DFT results

compound, system, method, remark, result
"Al(Me-amd)Cl₂ on NiAl(110), mixed Al/Ni termination", "Me-amd: N,N'-dimethylacetamidinate", r²SCAN+rVV10//rev-vdW-DF2, the same calculation in rev-vdW-DF2 missed its lab check on binding energies, harmonic free energy of adsorption at 10 Pa (200 °C) -0.13 eV; harmonic free energy of adsorption at 10 Pa (300 °C) 0.18 eV
Al(CH3CH(CH2)CH3)2(Me-amd) adsorbed on Al/Cu-terminated θ-CuAl2(101), "Me-amd: N,N'-dimethylacetamidinate", rev-vdW-DF2, this method missed its lab check on binding energies, harmonic free energy of adsorption at 10 Pa (200 °C) 0.02 eV; harmonic free energy of adsorption at 10 Pa (300 °C) 0.35 eV; harmonic free energy of adsorption at 10 Pa (400 °C) 0.67 eV
AlClF₂ adspecies on the Al termination of Ni₂Al₃(101̄1), -, r²SCAN+rVV10//rev-vdW-DF2, the same calculation in rev-vdW-DF2 missed its lab check on binding energies, harmonic free energy of adsorption at 10 Pa (200 °C) -1.50 eV; harmonic free energy of adsorption at 10 Pa (300 °C) -1.24 eV; harmonic free energy of adsorption at 10 Pa (400 °C) -0.98 eV
cyclo[C(CH₃)(SiCl₃)CHCHCHCH] adsorbed on a Sc/Si-terminated ScSi(010) slab (axes c < a < b), -, rev-vdW-DF2, "this method missed its lab check on binding energies; some starts fell apart, so it may be short-lived", harmonic free energy of adsorption at 10 Pa (200 °C) -0.08 eV; harmonic free energy of adsorption at 10 Pa (300 °C) 0.21 eV; harmonic free energy of adsorption at 10 Pa (400 °C) 0.50 eV
SiHF3 adsorbed on Si-terminated ZrSi2(021) (axes c < a < b), -, r²SCAN+rVV10//rev-vdW-DF2, the same calculation in rev-vdW-DF2 missed its lab check on binding energies, harmonic free energy of adsorption at 10 Pa (200 °C) 0.85 eV; harmonic free energy of adsorption at 10 Pa (300 °C) 1.06 eV; harmonic free energy of adsorption at 10 Pa (400 °C) 1.27 eV
CH3CH2CH3 adsorbed on Al-terminated D023-ZrAl3(110), -, r²SCAN+rVV10//rev-vdW-DF2, the same calculation in rev-vdW-DF2 missed its lab check on binding energies, harmonic free energy of adsorption at 10 Pa (200 °C) 0.78 eV; harmonic free energy of adsorption at 10 Pa (300 °C) 0.99 eV; harmonic free energy of adsorption at 10 Pa (400 °C) 1.20 eV
CH₃OH on the Al/Ru-terminated (110) surface of RuAl, -, r²SCAN+rVV10//rev-vdW-DF2, the same calculation in rev-vdW-DF2 missed its lab check on binding energies; the slab's lower magnetic state isn't used, harmonic free energy of adsorption at 10 Pa (200 °C) 0.36 eV; harmonic free energy of adsorption at 10 Pa (300 °C) 0.59 eV; harmonic free energy of adsorption at 10 Pa (400 °C) 0.82 eV
Mo(C₆H₆)₂ on Mo(111), -, rev-vdW-DF2, this method missed its lab check on binding energies, harmonic free energy of adsorption at 10 Pa (200 °C) -0.23 eV; harmonic free energy of adsorption at 10 Pa (300 °C) 0.02 eV; harmonic free energy of adsorption at 10 Pa (400 °C) 0.27 eV
Al(CH₃)₂F on Pt(111), -, rev-vdW-DF2, this method missed its lab check on binding energies; a bond is so stretched that an adsorbate may be little more than its pieces, harmonic free energy of adsorption at 10 Pa (200 °C) -0.92 eV; harmonic free energy of adsorption at 10 Pa (300 °C) -0.64 eV; harmonic free energy of adsorption at 10 Pa (400 °C) -0.36 eV
SiCl₃I on the Ni/Si-terminated NiSi(010) surface (b < a < c setting), -, rev-vdW-DF2, this method missed its lab check on binding energies, harmonic free energy of adsorption at 10 Pa (200 °C) 0.65 eV; harmonic free energy of adsorption at 10 Pa (300 °C) 0.90 eV; harmonic free energy of adsorption at 10 Pa (400 °C) 1.15 eV
cyclo[CH2CH2CH2CH2CH2CH2] adsorbed on Si/Ti-terminated C54-TiSi2(131) (axes a < b < c), -, r²SCAN+rVV10//rev-vdW-DF2, the same calculation in rev-vdW-DF2 missed its lab check on binding energies, harmonic free energy of adsorption at 10 Pa (200 °C) 0.30 eV; harmonic free energy of adsorption at 10 Pa (300 °C) 0.53 eV; harmonic free energy of adsorption at 10 Pa (400 °C) 0.77 eV
HfCpCl3 adsorbed on Hf/N-terminated HfN(100), -, RPBE//rev-vdW-DF2, the same calculation in rev-vdW-DF2 missed its lab check on binding energies, harmonic free energy of adsorption at 10 Pa (200 °C) 0.08 eV; harmonic free energy of adsorption at 10 Pa (300 °C) 0.39 eV; harmonic free energy of adsorption at 10 Pa (400 °C) 0.69 eV
Cu(hfac)(cod) adsorbed on Al/Cu-terminated η2-CuAl(001) (axes b < c < a), "cod: 1,5-cyclooctadiene, hfac: hexafluoroacetylacetonate", RPBE//rev-vdW-DF2, "the same calculation in rev-vdW-DF2 missed its lab check on binding energies; an adsorbed state has a lower form, perhaps behind a barrier; some starts fell apart, so it may be short-lived", harmonic free energy of adsorption at 10 Pa (200 °C) 0.42 eV; harmonic free energy of adsorption at 10 Pa (300 °C) 0.74 eV; harmonic free energy of adsorption at 10 Pa (400 °C) 1.06 eV
Co(acac)3/Co(0001), acac: acetylacetonate, r²SCAN+rVV10//rev-vdW-DF2, the same calculation in rev-vdW-DF2 missed its lab check on binding energies; its magnetic state may differ from rev-vdW-DF2's, harmonic free energy of adsorption at 10 Pa (200 °C) -1.84 eV; harmonic free energy of adsorption at 10 Pa (300 °C) -1.47 eV; harmonic free energy of adsorption at 10 Pa (400 °C) -1.12 eV
"surface-bound HF on (210)-oriented HfSi (silicon termination, axial lengths b < c < a)", -, RPBE//rev-vdW-DF2, the same calculation in rev-vdW-DF2 missed its lab check on binding energies, harmonic free energy of adsorption at 10 Pa (200 °C) 0.66 eV; harmonic free energy of adsorption at 10 Pa (300 °C) 0.88 eV; harmonic free energy of adsorption at 10 Pa (400 °C) 1.09 eV
Ir(MeCp)(chd) adsorbed on Ir(100), "chd: 1,3-cyclohexadiene", r²SCAN+rVV10//rev-vdW-DF2, "the same calculation in rev-vdW-DF2 missed its lab check on binding energies; an adsorbate's ring lies on the surface, and has nearly left its metal", harmonic free energy of adsorption at 10 Pa (200 °C) -3.68 eV; harmonic free energy of adsorption at 10 Pa (300 °C) -3.36 eV; harmonic free energy of adsorption at 10 Pa (400 °C) -3.04 eV